DFT results

Crystal & Symmetry & Case & Theory & Remark & Formation energy [eV] \\
\hline
CaMg4Sn3 & P4/mmm, No. 123 & neutral vacant Mg site, 32-atom cell, chemical potentials of the pure elements & PBEsol & - & 0.69 \\
WTiC2 & Pmm2, No. 25 & neutral vacant C site (next to 4 Ti and 2 W), 32-atom cell, chemical potentials of the pure elements & PET-MAD-S 1.6 (machine-learned potential) & - & 1.37 \\
Hf2TaSe6 & - & neutral Ta antisite on the Hf site in a sheet, 36-atom cell, chemical potentials of the pure elements & vdW-DF2 & doubtful: it includes the strain energy of another functional's geometry & 1.55 \\
Ag5Al4 & I4/mmm, No. 139 & neutral C interstitial, aluminum-rich, 27 atoms/cell & PBEsol & - & 2.02 \\